Simulation summary

formula & space group & case & functional & remark & result \\
\hline
Lu_W point defect in suspended monolayer 2H-WSe$_2$ & - & - & dielectric-dependent range-separated hybrid r²SCAN & such values missed their lab check & transition level above valence band (-1/-2) 2.05 eV; transition level below conduction band (-1/-2) 0.52 eV; transition level relative to the vacuum level (-1/-2) -3.71 eV \\
Al & Fm-3m & dissolved Li & optB86b-vdW on r²SCAN geometries & the same calculation in r2SCAN missed its lab check on differences between solutes & equilibrium activation energy of diffusion by vacancies, from its most stable site 1.18 eV \\
tetragonal O$_3$SrTi & I4/mcm & Tc dopant on a Ti site, charge +2, spin 1/2, about C1 symmetry, nucleus: O with 1 Tc at 1.87 Å, 1 Ti at 2.13 Å and 2 Sr at 2.73 to 2.75 Å, 1.87 Å from the atom with the most spin & HSE06 & some of the distortion may be the host's own; the sign means little, as η is near 1 & quadrupole coupling eQVzz/h of ¹⁷O 2.95 MHz; field-gradient asymmetry η 0.93 \\
zinc-blende InP & - & pair made of a Sn dopant on an In site and a P vacancy, in the q = 0 charge state & r2SCAN & the vacancy's electrons may be shared out unevenly & Bader charge of In (mean over 2 atoms 2.8 Å from the defect's centre) 0.59 e; Bader charge of P (one atom 3.2 Å from the defect's centre) -0.84 e; Bader charge of P (mean over 2 atoms 3.3 Å from the defect's centre) -0.84 e; Bader charge of In (one atom 3.3 Å from the defect's centre) 0.75 e; Bader charge of P (mean over 2 atoms 4.0 Å from the defect's centre) -0.81 e; Bader charge of P (mean over 4 atoms 4.3 Å from the defect's centre) -0.81 e \\
free-standing (101) slab of polar orthorhombic (Pca21) ZrO$_2$ with 8 cation layers & - & P ∥ c, 1 HF(ads) per face, 37 Å² cell & r²SCAN+rVV10 & not checked against measurements; it may have no barrier to the lower form; sensitive to the arrangement of H; only metastable; the k-mesh can miss a band edge & electron affinity (from the bulk band edge, polarization's positive face) 2.35 eV; electron affinity (from the bulk band edge, polarization's negative face) 4.31 eV \\
the reaction WO2Cl2(g) + 2/3 NH3(g) → W(s) + 1/3 N2(g) + O2(g) + 2 HCl(g) & - & - & ωB97M(2) with measured sublimation enthalpies & the same calculation in ωB97M-V missed its lab check & reaction enthalpy at 298 K 6.04 eV \\
wurtzite GaN & - & pair made of a Fe dopant on a Ga site and a Mg dopant on a Ga site, charge -1, Cs symmetry, local vibrational mode: the 3rd highest of 3, in a phonon gap & HSE06 at r²SCAN's lattice & its lab check passed, but had no case like this & harmonic wavenumber 365 cm-1 \\
an O vacancy near the interface of ZrO2/SiO2 on Si(001) & - & 1.7 Å into the amorphous SiO2 from interface 3, the second interface of SiO2 with ZrO2, at a site bonded to 2 Si & HSE06 & one site in one model; one charge is only metastable; includes a wider rearrangement of the stack; not converged with the cell's size; this method missed its lab check; includes rebonding & mass-weighted displacement ΔQ between the charge states (+2/+1) 22.3 amu^½ Å \\
(101) twin-boundary diffusion of interstitial H in C54 TiSi$_2$ & - & conventional cell with a the shortest and c the longest edge & PBEsol & not checked against measurements & segregation energy from the same defect in bulk TiSi2 (negative if bound) 0.05 eV \\
amorphous In-Ga-Zn-O (In:Ga:Zn = 3:2:1) & - & O atom (bonded to 3 In and 1 Zn; 3.53 Å from the defect) at an O vacancy holding one H (charge +1; as H on metal; the missing O was bonded to 1 Ga and 3 Zn; nearest metals Ga at 1.8 Å, Zn at 2.1 Å, Zn at 2.4 Å, Zn at 2.5 Å and In at 3.2 Å) & LAK on r²SCAN geometries & such values missed their lab check; a learned potential made the glass & quadrupole coupling C_Q of ¹⁷O 1.61 MHz \\
adsorbate-free rutile-type GeO$_2$(110) & - & ordered monolayer of the alcohol C10H5F17O (R-OH → RO* + H*, R = 1H,1H,2H,2H-perfluorodecyl, H* on a surface anion), coverage 3.74 molecules nm⁻², 2 per surface cell & BEEF-vdW on rev-vdW-DF2 geometries & this kind of calculation missed its lab check; sensitive to the slab's thickness; such changes were mostly too negative; protons moved, so the layer isn't quite the equation's product & change in work function on coating (the step in the vacuum level, with no band bending) -0.73 eV \\
non-crystalline InGaZnO$_4$ & - & Zn atom (bonded to 5 O; 3.00 Å from the defect) at an O vacancy with one H 2.7 Å away (charge -1; as H on metal; the missing O was bonded to 1 In and 3 Zn; the metals nearest to the vacant site are In at 1.4 Å, Zn at 2.2 Å, Zn at 2.4 Å, Zn at 3.0 Å and In at 3.2 Å) & LAK on r²SCAN geometries & such values missed their lab check; a learned potential made the glass; metals trap two of the electrons, and in HSE06 such forms are almost never as stable as charge +1; includes a lasting rearrangement of the glass & quadrupole coupling C_Q of ⁶⁷Zn 36.5 MHz \\
an Al vacancy near the interface of SiO2 on the polar faces of Al0.25Ga0.75N & - & 1.4 Å into the Al0.25Ga0.75N from interface 2, the N face, (000-1), of Al0.25Ga0.75N against SiO2, at a site bonded to 4 N & TASK & one site in one model; one charge is only metastable; the defect moves or rebonds away from this site; includes a wider rearrangement of the stack; not converged with the cell's size; the same calculation in HSE06 missed its lab check & transition level above valence band of Al0.25Ga0.75N (+3/+2) -0.03 eV \\
glassy La$_2$Hf$_2$O$_7$ & - & reaction La-O + NH3 → La-NH2 + H-O of one molecule with one La-O bond, attack at La in 8-fold O coordination, breaking a typical 2.55 Å bond to O, which has 1 Hf and 3 La nearest neighbors and bond angles of 101°, 111° and 115° with that bond & rev-vdW-DF2 on r²SCAN+rVV10 geometries & the same calculation in r2SCAN+rVV10 missed its lab check on reaction energies; a learned potential made the glass; other bonds change too; the search is unsure in glasses with a metal; the attacked bond doesn't fully break; includes a lasting rearrangement of the glass & reaction energy (from the free gas and the empty glass, negative if favourable) 1.37 eV \\
SiO2 on Si0.75Ge0.25(001) strained to Si & - & Si dangling bond (backed by two Si and one Ge, a model of the Pb1 centre) near the interface, 1.0 Å into the Si0.75Ge0.25 from interface 1, total charge 0, reaction: Si-H → bare Si + H on a nearby anion & RPBE & one path at one site in one model; the same calculation in HSE06 missed its lab check & forward barrier 2.59 eV; reverse barrier 0.34 eV; reaction energy (final less initial state) 2.25 eV \\
the reaction Ru(acac)2(CO)2* → Ru(acac)2(CO)* + CO* on Al-terminated RuAl(100) & - & acac: acetylacetonate & harmonic transition-state theory on optB88-vdW//rev-vdW-DF2 & the same calculation in rev-vdW-DF2 missed its lab check on barriers; the barrier may be far too high, as the path may not begin at the reactant's lowest pose & log10 of the forward rate constant in s⁻¹ (200 °C) -12.7; log10 of the forward rate constant in s⁻¹ (300 °C) -8.3; log10 of the forward rate constant in s⁻¹ (400 °C) -5.2 \\